Computed values

amorphous SiO2 with 4.1×10¹⁴ OH/cm², reaction O-[C3H9Si]* + ZrCl4 → O-ZrCl3* + [C3H9Si]Cl at a full inhibitor layer of (dimethylamino)trimethylsilane (bound by SiMe3(NMe2) + H* → SiC3H9* + C2H7N; 2.8 per nm²), less one molecule per cell,, cell footprint 1.45 nm²
functional: r2SCAN+rVV10
remark: one patch of a glass that a learned potential made; the slab has a lower form
reacting Si-Cl distance at the transition state: 2.70 Å
reacting Zr-O distance at the transition state: 2.17 Å
reacting Si-O distance at the transition state: 2.20 Å
reacting Zr-Cl distance at the transition state: 2.47 Å